At the r2SCAN level, an interstitial fluorine impurity at the [1-10]-axis Σ9 (221) symmetric tilt boundary in RuAl (CsCl prototype) (areal solute density 1.25 atoms/nm²) (remark: not checked against measurements) shows a segregation energy relative to the equivalent site in bulk RuAl (negative if bound), most stable site of -2.68 eV.